{"formula": "GaAs", "sg": "F-43m", "case": "C on As's site at the As core of the Frank partial of vacancy type, Burgers vector 1/3⟨111⟩, line along ⟨110⟩, fault plane (111), lowest core structure found, one defect per 16.0 Å of line", "xc": "DFT (r2SCAN)", "nearest-neighbor distance of C in bulk, q = -1 [Å]": 2.04, "Lowdin charge of C, bulk defect in charge state -1 [e]": -0.75}